First-principles data

At the r2SCAN meta-GGA level, SnHfSc (P63/mmc, No. 194) shows a surface energy of the lowest termination of the easiest face of 1.10 J/m² and a work function of the lowest termination of the easiest face of 3.51 eV.